| Formula | Method | Remark | Result |
|---|---|---|---|
| freestanding 2H-WS$_2$ monolayer with one S vacancy | rev-vdW-DF2 | not checked against measurements | q = 0 formation energy w.r.t. α-S 2.95 eV; energy of formation when neutral, tungsten-rich environment 1.70 eV; energy of formation when neutral, sulfur-rich environment 2.95 eV |
| substitutional defect F_Te in an unsupported 2H-MoTe$_2$ sheet one monolayer thick | r2SCAN+rVV10 | not checked against measurements | formation enthalpy of the neutral defect with respect to F$_2$(g) and Te(s) -1.28 eV |
| O adsorbed on free-standing single-layer 2H-WSe$_2$ | rev-vdW-DF2 | the same atoms are lower as another defect; not checked against measurements | ΔH$_f$(q = 0) vs O$_2$ gas 0.37 eV |
| H-adatom-decorated Ta_Mo in isolated 1L 2H-MoSe$_2$ | r2SCAN+rVV10 | the same atoms are lower as another defect; not checked against measurements | formation energy when neutral (from bcc Ta, H2 gas and bcc Mo) 0.19 eV |